{"compound": "monoclinic silver tetrachloroaurate", "space_group": "C2/c", "method": "optB86b-vdW", "heat of formation [eV per atom]": -0.52}
{"compound": "orthorhombic Sc2TeSe2", "space_group": "Immm", "method": "r2SCAN+rVV10", "heat of formation [eV per atom]": -1.76}
{"compound": "Zr5CrSb2", "space_group": "I4/mcm", "method": "r2SCAN", "heat of formation [eV per atom]": -0.54}
{"compound": "monoclinic ZnBe2Te3", "space_group": "Cc", "method": "r2SCAN", "heat of formation [eV per atom]": -0.49}
{"compound": "monoclinic Mg2HgZn2Se5", "space_group": "C2", "method": "r2SCAN+rVV10", "heat of formation [eV per atom]": -0.94}
{"compound": "monoclinic RbCo3O6", "space_group": "C2/m", "method": "HSE06", "heat of formation [eV per atom]": -1.23}
{"compound": "Zr5CuSn3", "space_group": "P63/mcm", "method": "r2SCAN", "heat of formation [eV per atom]": -0.59}
{"compound": "1:2 ordered perovskite barium magnesium tantalate", "method": "r2SCANh", "heat of formation [eV per atom]": -3.32}
{"compound": "scheelite zirconium germanate", "method": "r2SCAN+rVV10", "heat of formation [eV per atom]": -2.88}
{"compound": "rhombohedral CdGaAsS", "space_group": "R3m", "method": "r2SCAN+rVV10", "heat of formation [eV per atom]": -0.60}
{"compound": "orthorhombic InAsSe", "space_group": "Pbam", "method": "HSE06", "heat of formation [eV per atom]": -0.41}
{"compound": "trigonal Ba2Pd12As7", "space_group": "P-3", "method": "r2SCAN", "heat of formation [eV per atom]": -0.60}
{"compound": "KTiTaO5", "space_group": "Pnma", "method": "r2SCANh", "heat of formation [eV per atom]": -3.08}
{"compound": "Lu4Zr3O12", "space_group": "P-1", "method": "r2SCAN+rVV10", "heat of formation [eV per atom]": -3.88}
{"compound": "rock-salt barium oxide", "space_group": "Fm-3m", "method": "PBE0", "heat of formation [eV per atom]": -2.59, "measured": "formation enthalpy = -553.5 kJ/mol"}
{"compound": "KAu3In4", "space_group": "P4/mmm", "method": "r2SCAN+rVV10", "heat of formation [eV per atom]": -0.30}